Simulation summary

Compound; Space group; System; Theory; Result
BaSrZr2O6; Amm2; -2.4% [001] uniaxial strain; DFT (r2SCAN); "directionally averaged hole effective mass (harmonic mean) 1.287 mₑ; E_strain 6.005 meV per atom; stress along the uniaxial loading direction (positive for tension) -5.629 GPa"
Ga2AlSbAs2; Cm; -2% biaxial strain in the (001) plane; DFT (r2SCAN); "directionally averaged hole effective mass (harmonic mean) 0.157 mₑ; E_strain 8.374 meV per atom; ⟨σ_∥⟩ (tension positive) -2.717 GPa"
zinc-blende AlP; -; (111) biaxial strain, ε = -0.8%; DFT-PBE; "directionally averaged hole effective mass (harmonic mean) 0.352 mₑ; E_strain 1.608 meV per atom; ⟨σ_∥⟩ (tension positive) -1.510 GPa"
SnGeS4; P-3m1; -; vdW-DF-cx; directionally averaged hole effective mass (harmonic mean) 0.600 mₑ